Simulation summary

two H at a single O vacancy site in amorphous In Ga oxide with In and Ga in the atomic ratio 2:1, mean of the values at the individual sites | DD-PBE0 (remark: a learned potential made the glass; not checked against measurements; only 4 of 8 sites gave a value; in r2SCAN it would probably ionise first at some sites) | lowest single-step barrier from two metal-bound H atoms to one metal-bound H and a hydroxyl in charge state 0 1.34 eV